First-principles data

We ran RPBE on Pd migration along the N-terminated Cu(111)/TiN(111) coincidence interface (matched at 4:3 surface cells, rotated by 30°, TiN strained by -2.4% and -2.4%) (remark: the same calculation in r2SCAN missed its lab check; an idealized interface) and found that its energy of the substitutional Pd above the most stable state of Pd there is 0.00 eV and its energy of the pair of substitutional Pd and a vacancy on Cu sites above the most stable state of Pd there is 0.15 eV.